Computed values

crystal	space group	case	functional	remark	result
Rb₂GeF₄Br₂	I4/mmm	under biaxial strain of +0.75% in the (100) plane	r2SCAN+rVV10	-	volume per atom 24.4 Å³ per atom
Cu₄LiNaK₂Se₄	C2/m	-	MACE-MPA-0 (machine-learned potential)	-	Debye characteristic temperature from elastic data 232.8 K
ScRh3B2	P6/mmm	-	r2SCAN+SOC	-	E_f -0.71 eV per atom
Al₂GaY	P4/mmm	-	PBEsol+SOC	doubtful	mean Fermi speed 6.573 10⁵ m/s
Ag2In	Cmcm	-0.75% biaxial strain in the (001) plane	SevenNet-0 (machine-learned potential)	-	volume per atom 19.5 Å³ per atom
Al₄In₂P₃Sb₃	P3m1	-	DFT (PBEsol)	-	theoretical VBM–CBM gap 0.32 eV
In₂ZnLa₃	P4/mmm	-	DFT (PBEsol)	-	lowest optical-branch frequency at the BZ center (negative for an imaginary mode) 61.23 1/cm
Al₄Co₆NbTa	I4/mmm	-	DFT (r2SCAN)	-	N(E) within ~0.4 eV of EF 0.504 states/eV per atom